DFT results

r2SCAN with a full core hole gives an O atom (neighbours Ga at 1.85 Å (which has 4 O), Zn at 1.94 Å (4 O), In at 2.17 Å (5 O), In at 2.31 Å (5 O)) in low-density a-InGaZnO$_4$ model with ρ = 4.75 g·cm⁻³ (quenched structure 4, no defects, broadening of 1 eV, energy axis shifted so the ZnO peak matches experiment) (remark: not checked against measurements; a learned potential made the glass) an O K-edge XANES peak height (absolute cross section, peak 1 of 2) of 1.04 Mb and a σ$_{abs}$ at O K-edge peak 2 of 2 of 1.22 Mb.